Q: What does DD-RSH-CAM give for vacancy-ordered double perovskite rubidium hexachloroplatinate (biaxial ε∥ = -0.5%, (001) plane)?
A: The computed band gap is 4.91 eV.

Q: What does DFT-PBEsol give for Bi2O6Pb (space group P-31m)?
A: The lowest optical phonon at the zone centre (negative if imaginary) is 71.65 cm⁻¹.

Task: estimate the DFT-r2SCAN result for Cd3Pb3Se2Te4 (space group Cm).
Answer: volume 34.3 Å³/atom

Task: estimate the DFT-PBEsol result for AlGa3In4P8 (space group P-4m2).
Answer: volume 22.7 Å³/atom

Q: What does DFT-r2SCAN give for HgLi2Se3SiTe (space group P1) (ordered P1 structure with 50% unlike-atom pairs)?
A: The formation energy is -0.75 eV/atom.

Task: estimate the DFT (LDA) result for AlCoNiTa (space group F-43m).
Answer: density of states within about 0.2 eV of the Fermi level 0.960 states/eV per atom and mean Fermi velocity 2.261 10⁵ m/s

Task: estimate the SOGGA result for Cu2F8NiSr (space group P2/m) (remark: not the ground state; doubtful: it includes the strain energy of another functional's geometry).
Answer: formation energy -2.01 eV/atom

Task: estimate the DFT-HSE06 result for IrNi2PtSc2 (space group P1).
Answer: density of states within about 0.4 eV of the Fermi level 0.610 states/eV per atom

Q: What does vdW-DF2 give for InAl2N2As (space group P3m1) (on the lattice of GaAl2N2As)?
A: The extinction coefficient at 589 nm is 2.064, the refractive index at 193 nm is 1.568 and the extinction coefficient at 193 nm is 1.695.

Q: What does DFT-r2SCAN give for Cr2N (dichromium nitride) (space group P4_2/mnm)?
A: The density is 6.777 g/cm³, the mean distance to the nearest neighbour is 1.882 Å, the lattice constant a is 4.592 Å, the lattice constant c is 2.742 Å and the mean distance from the Cr site to its 3 nearest neighbours is 1.917 Å.
Experiment gives Cr2N (hexagonal, P-31m) a density of 6.51 g/cm³ (theoretical).

Task: estimate the DFT-HSE06 result for Co2HfSi2 (space group I4/mmm) (remark: doubtful: the average over energy may be far from the value at the Fermi level itself, and can even change the other way).
Answer: density of states within about 0.2 eV of the Fermi level 0.266 states/eV per atom

Q: What does CAM-B3LYP give for Cd4STe3 (space group P3m1)?
A: The computed smallest direct gap is 3.544 eV.

Task: estimate the PET-OMAD-S (machine-learned potential) result for BaO9W7 (space group P4/mmm) (remark: without LO-TO splitting).
Answer: highest zone-center phonon frequency 585 cm-1

Task: estimate the DFT-r2SCAN result for S2Sb3Te2 (space group C2/m).
Answer: density of states within about 0.2 eV of the Fermi level 0.434 states/eV per atom

Q: What does WC give for CoO (cobalt(II) oxide) (space group F-43m) (moments aligned ↑↑↓↓)?
A: The net magnetic moment is 0.00 μB/atom.

Task: estimate the evGW0@PBEsol result for AlF6Rb3 (space group I4/mmm).
Answer: computed smallest direct gap 9.769 eV

Q: What does DFT-HSE06 give for K2Pt4SeS5 (space group Cm)?
A: The volume is 23.8 Å³/atom.

Task: estimate the DFT-PBEsol result for Mg4S7Sn3 (space group Imm2) (external pressure of 0.5 GPa).
Answer: volume 20.3 Å³/atom

Task: estimate the HSE06+D3(BJ) result for SSe5Te4Ti5 (space group P3m1).
Answer: density of states within about 0.4 eV of the Fermi level 0.286 states/eV per atom

Q: What does MACE-MPA-0 (machine-learned potential) give for Ag2Au2Ga (space group P4/mbm) (-3% strain applied along the [110] axis)?
A: The volume is 19.2 Å³/atom.

Task: estimate the DFT-HSE06 result for CdSe3Te2Zn4 (space group Cm).
Answer: computed band gap 1.71 eV

Task: estimate the WC result for Br2I2K2Te (space group P4_2/mnm) (remark: doubtful: it includes the strain energy of another functional's geometry).
Answer: energy relative to the Fmmm order 11.36 meV/atom

Q: What does DFT-r2SCAN give for Ga6NP2Sb3 (space group P3m1)?
A: The density is 5.198 g/cm³, the mean distance to the nearest neighbour is 2.363 Å, the lattice constant a is 3.989 Å, the lattice constant c is 19.93 Å and the mean distance from the N site to its 4 nearest neighbours is 2.241 Å.

Task: estimate the MACE-MPA-0 (machine-learned potential) result for BaO6PbTe (space group P312).
Answer: bulk modulus 74 GPa

Q: What does HISS give for CoIrTa (space group P6_3/mmc) (remark: without LO-TO splitting)?
A: The highest zone-center phonon frequency is 260 cm-1.

Q: What does DFT-HSE06 give for D019 trititanium aluminide ([1-100]–[0001] shear strain: +5.4%) (remark: doubtful: the k-mesh, or the interpolation on it, may be too coarse)?
A: The shear stress is 3.947 GPa.

Task: estimate the DFT-PBEsol result for Ba2PbRuS6 (space group P4/mmm) (external pressure of 1 GPa).
Answer: volume 24.0 Å³/atom

Q: What does r2SCAN+rVV10 give for VSeTe (space group P3m1)?
A: The density of states within about 0.2 eV of the Fermi level is 0.643 states/eV per atom, the mean Fermi velocity is 2.145 10⁵ m/s, the spin polarisation near the Fermi level is 78.86 % and the largest spin moment on one atom is 1.465 μB.

Task: estimate the DFT-r2SCAN result for BaBi4Cd4S2Sr3 (space group Amm2).
Answer: density 6.443 g/cm³, mean distance to the nearest neighbour 2.886 Å, lattice constant a 7.219 Å, lattice constant b 7.222 Å, lattice constant c 17.30 Å and mean distance from the Cd site to its 2 nearest neighbours 2.554 Å

Task: estimate the DFT-r2SCAN result for FeB-type manganese monoboride (space group Pnma).
Answer: net magnetic moment 1.04 μB/atom
When it is measured, the saturation moment per atom is 0.97 μB (0 K).

Task: estimate the DFT-PBEsol result for CuNb (space group Pm-3m).
Answer: formation energy 0.20 eV/atom

Task: estimate the DFT (LDA) result for Br2NaO4P3 (space group Amm2) (remark: doubtful: it relaxed to a cell whose proportions differ from the given one's by over 8%).
Answer: formation energy -1.35 eV/atom